Computed values

intermetallic VFe$_{4}$Pd (space group #216) | DFT (r2SCAN) | occupation n_3d per V atom: 3.8 | centroid of the occupied V 3d PDOS (E$_{F}$ = 0): -1.75 eV | occupation n_3d per Fe atom: 6.7 | centroid of the occupied Fe 3d PDOS (E$_{F}$ = 0): -2.62 eV | occupation n_4d per Pd atom: 9.3 | centroid of the occupied Pd 4d PDOS (E$_{F}$ = 0): -3.30 eV
NbNi4Ir (space group F-43m) | DFT (r2SCAN) | bulk modulus B: 262 GPa
gallium vanadium oxide GaVO$_{4}$ (space group #82) | DFT (r2SCAN) | bulk modulus B: 9 GPa
CHCl$_{3}$ (space group #62) | hybrid DFT (HSE06) | calculated smallest valence-to-conduction band separation at the same k-point: 6.23 eV | calculated fundamental gap including spin–orbit effects: 6.23 eV
intermetallic Sr$_{2}$Pt$_{4}$AgIn$_{3}$ (space group #115) | DFT (r2SCAN) | interband ε$_{2}$ at 0.5 eV: 79 | interband ε$_{2}$ at 0.75 eV: 53 | interband ε$_{2}$ at 1 eV: 39 | interband ε$_{2}$ at 1.25 eV: 32 | interband ε$_{2}$ at 1.5 eV: 19 | interband ε$_{2}$ at 2 eV: 13
barium calcium magnesium fluoride BaCaMgF$_{6}$ (space group #163) | DFT (r2SCAN) | m*$_{DOS}$ (electrons): 0.56 m₀ | electron effective density of states (Nc) at 300 K: 1.1e+19 per cm³ | energy offset of the second conduction band from the first: 1.07 eV | hole effective mass m$_{p}$*: 11 m₀ | m$_{dh}$*: 10 m₀ | valence band effective density of states N$_{v}$ at 300 K: 8e+20 per cm³
raspite-type PbWO$_{4}$ | DFT (r2SCAN) | ⟨q$_{Bader}$⟩(Pb): 1.54 e | ⟨q$_{Bader}$⟩(W): 3.06 e | ⟨q$_{Bader}$⟩(O): -1.15 e
LaMg7Cu5 (space group Imm2) | DFT (r2SCAN) | unscreened Drude plasma energy: 3.77 eV | lowest of the three principal unscreened plasma energies: 3.54 eV | lowest-energy plasmon: 11.31 eV | −Re(ε)/Im(ε) at a wavelength of 633 nm: 0.83 | α$_{s}$ (opaque sample): 26 % | visible light transmittance of a 10 nm film: 29 %
L12 Fe$_{3}$Al | DFT (r2SCAN) | ε′(633 nm): -15 | imaginary part of the relative permittivity at 633 nm: 27
yttrium ruthenium silicide YRu$_{3}$Si$_{7}$ (space group #167) | DFT (r2SCAN) | ⟨q$_{Bader}$⟩(Y): 1.74 e | ⟨q$_{Bader}$⟩(Ru): -1.13 e | ⟨q$_{Bader}$⟩(Si): 0.23 e
intermetallic Sr$_{4}$Pd$_{3}$Pt (space group #25) | DFT (r2SCAN) | absorption cross section per unit volume of a small sphere in water from 400 to 700 nm: 21 μm²/μm³ | absorption cross section per unit volume of a small sphere in water from 700 to 1350 nm: 6.9 μm²/μm³
potassium sodium cerium selenide KNaCeSe$_{3}$ (space group #11) | r²SCAN+rVV10 | occupation n_3p per K atom: 6.0 | centre of gravity of the occupied K 3p states with respect to the top of the valence band: -12.87 eV | occupation n_5d per Ce atom: 2.1 | occupation n_4f per Ce atom: 1.0 | centre of gravity of the occupied Ce 4f states with respect to the top of the valence band: -0.66 eV | occupation n_4p per Se atom: 4.7
yttrium ruthenium iodide Y$_{6}$RuI$_{10}$ (space group #2) | r²SCAN+rVV10 | effective mass of electrons at an angle of 9° to [10−1]: 4.9 m₀ | effective mass of electrons at an angle of 22° to [101]: 6.6 m₀ | electron effective mass at 4° from the normal to the ac plane: 18 m₀
magnesium scandium selenide Mg$_{2}$ScSe$_{3}$ (space group #12) | DFT (r2SCAN) | g(E$_{F}$): 0.16 per eV per atom
Pd8In2Ga (space group Immm) | DFT (r2SCAN) | mean imaginary part of the interband dielectric function from 800 to 2500 nm: 39
intermetallic Sc$_{4}$Pd$_{5}$Cu (space group #123) | DFT (r2SCAN) (remark: metallic, and in good metals electrons carry most of the heat) | Pugh ratio (K/G): 3.57 | v$_{l}$: 4.78 km s⁻¹ | shear wave velocity: 2.16 km s⁻¹ | Debye sound velocity v$_{D}$: 2.43 km s⁻¹ | T$_{Debye}$: 283 K | minimum phonon thermal conductivity: 0.77 W/m-K